Computed values

Task: estimate the PBEsol result for a neutral missing Li atom (V_Li) (3-fold site) in Li8O6Pb (space group R-3) (supercell of 30 atoms).
Answer: mean outward shift of the defect site's first shell of neighbours 0.180 Å and largest shift of a host atom 0.202 Å